According to HSE06 on r2SCAN geometries, an O atom (bonded to 2 Ga and 1 Zn at 1.82 to 1.96 Å) in a-InGaZnO$_{4}$ (low density, 5.53 g/cc) (defect-free, quenched sample 8) (remark: such values missed their lab check; a learned potential made the glass) has a C_Q(¹⁷O) of 4.47 MHz.